First-principles data

Calculations on Cu2ZnGeTe2Se2 [Fmm2] with DFT-r2SCAN yield a density of 5.757 g/cm³, a mean distance to the nearest neighbour of 2.465 Å, a lattice constant a of 8.175 Å, a lattice constant b of 8.277 Å, a lattice constant c of 11.56 Å and a mean distance from Te to its 4 nearest neighbours of 2.582 Å.
With DFT-HSE06, we obtain for Li$_{3}$Hg$_{2}$In$_{3}$S$_{8}$ [P$\bar{4}$, no. 81] a formation energy of -0.9 eV per atom.
Calculations on a neutral missing C atom (site 2 of 5) in Nb$_{2}$Si$_{3}$C$_{5}$ [P3m1, no. 156] (40-atom supercell) with r²SCAN+rVV10 yield a density of states within about 0.4 eV of the Fermi level of 0.342 states/eV per atom.
Calculations on a neutral Pd-on-vanadium antisite in VPd$_{4}$Cu$_{3}$ [Pmma, no. 51] (vs. pure elements, 32 atoms/cell) with GAM (remark: doubtful: it includes the strain energy of another functional's geometry) yield a formation energy of -0.6 eV.
Calculations on the (100) surface of Rb3NiO2 [P42/mnm] (9.3 Å film) with DFT-r2SCAN yield a density of states within about 0.2 eV of the Fermi level of 0.465 states/eV per atom and a largest spin moment on one atom of 0.979 μB.
Calculations on MgSb$_{2}$F$_{8}$ [C2/m, no. 12] with rVV10 yield a hole mass (harmonic mean over directions) of 2.020 m_e, a shear modulus (Hill average) of 18.18 GPa, a Young's modulus (Hill average) of 48.61 GPa and a Poisson's ratio (Hill average) of 0.337.
With DFT-HSE06, we obtain for Fe incorporated on the In sublattice (site 1 of 8) in ordered InP$_{0.5}$As$_{0.5}$ [Cm, no. 8] (site fraction 1/16) a calculated gap between filled and empty levels of 0.000 eV, a net spin moment of the cell of 3 μB and a largest spin moment on one atom of 3.346 μB.
Calculations on the (11-20) surface of SnHgS2 [P-3m1] (3.6 Å film) with rev-vdW-DF2 yield an electron affinity of 4.0 eV.
Calculations on MoSi$_{2}$O$_{6}$ [C2/c, no. 15] with PBEsol+DMFT yield a largest lasting moment of a d shell in the paramagnet of 0.191 μB and a largest instantaneous moment of a d shell of 1.609 μB.
With DFT-r2SCAN, we obtain for a neutral O interstitial in Ti6Ga2O [Fm-3m] (36-atom cell) a calculated gap between filled and empty levels of 0.000 eV.
Calculations on Au incorporated on the Si sublattice in Cr3Si-type Mo$_{3}$Si (site fraction 1/8) with DFT-HSE06 yield a substitution energy of 2.2 eV.
With BLYP, we obtain for Mg$_{2}$Ga [P6$_{3}$/mmc, no. 194] a density of states within about 0.4 eV of the Fermi level of 0.412 states/eV per atom.
With DFT-r2SCAN, we obtain for a neutral Ca-on-As antisite in CaYNi2As2 [P63/mmc] (36-atom cell, from the pure elements) a formation energy of 4.8 eV.
Calculations on a neutral missing Ca atom in CaCrP$_{2}$O$_{7}$ [P$\bar{1}$, no. 2] (44-atom supercell) with HSEsol (remark: not the ground state) yield a calculated widest gap near the Fermi level of 1.628 eV, a calculated gap between filled and empty levels of 1.628 eV, a net spin moment of the cell of 14 μB and a largest spin moment on one atom of 3.306 μB.
Calculations on a 2D slab of SnZnS$_{2}$ [P6$_{3}$mc, no. 186] (layer count 1) with MS0 (remark: doubtful) yield an ionization energy of 4.2 eV.
With rVV10, we obtain for U$_{2}$Ir$_{2}$In [P4/mbm, no. 127] a density of states within about 0.2 eV of the Fermi level of 2.058 states/eV per atom, a spin polarisation near the Fermi level of 53.57 % and a largest spin moment on one atom of 1.402 μB.